Calculated properties

With HSE, we obtain for ZnAgZr₂ (P4/mmm, no. 123) a DOS within ~0.2 eV of E_F of 0.686 states/eV per atom and an average electron speed at the Fermi level of 4.131 10⁵ m/s.
Calculations on Ni₇Mn (Fm3̄m, no. 225) with vdW-DF-cx+SOC yield a DOS within ~0.2 eV of E_F of 1.239 states/eV per atom, a maximum site-projected spin moment of 3.216 Bohr magnetons and a magnitude of the largest atomic orbital magnetic moment of 0.065 Bohr magnetons.
Calculations on BiIn₄Sb₂Se (I4̄2m, no. 121) (+2% (100) biaxial strain) with LDA yield a DOS within ~0.2 eV of E_F of 0.267 states/eV per atom, a strain-induced change in total energy of 3.580 meV per atom and an average in-plane normal stress (+ tensile, − compressive) of 0.809 GPa.
Calculations on Ga₂La₃ (I4/mmm, no. 139) (-3% (001) biaxial strain) with HSE yield a DOS within ~0.2 eV of E_F of 0.894 states/eV per atom.
Calculations on L21 InAu₂Ce with LDA (remark: doubtful: the average over energy may be far from the value at the Fermi level itself, and can even change the other way) yield a DOS within ~0.2 eV of E_F of 1.647 states/eV per atom.
Calculations on InAgCuCa (F4̄3m, no. 216) with MS1 yield a DOS within ~0.2 eV of E_F of 0.418 states/eV per atom and an average electron speed at the Fermi level of 8.345 10⁵ m/s.
Calculations on AuSO4 (I-4) with r2SCAN+D4 yield a DOS within ~0.2 eV of E_F of 0.675 states/eV per atom.
With r²SCAN, we obtain for Cu₄LaCa (Imm2, no. 44) (same cell size and shape as CaLaAu₄) a DOS within ~0.2 eV of E_F of 0.572 states/eV per atom.
Calculations on CuNiRhHf (Pmmm, no. 47) with r²SCAN yield a DOS within ~0.2 eV of E_F of 0.268 states/eV per atom and an average electron speed at the Fermi level of 3.090 10⁵ m/s.
Calculations on NiPdGe (P4/nmm, no. 129) (-1.5% (110) biaxial strain) with r²SCAN yield a DOS within ~0.2 eV of E_F of 0.162 states/eV per atom, a strain-induced change in total energy of 6.304 meV per atom and an average in-plane normal stress (+ tensile, − compressive) of -5.107 GPa.
With GGA-PBEsol, we obtain for V2Mn (I4/mmm) (-1.5% biaxial strain in the (110) plane) a DOS within ~0.2 eV of E_F of 0.476 states/eV per atom, an average electron speed at the Fermi level of 5.395 10⁵ m/s, a strain-induced change in total energy of 6.324 meV per atom and an average in-plane normal stress (+ tensile, − compressive) of -5.956 GPa.
Calculations on In3GaTe6 (R3) with LDA yield a DOS within ~0.2 eV of E_F of 0.186 states/eV per atom.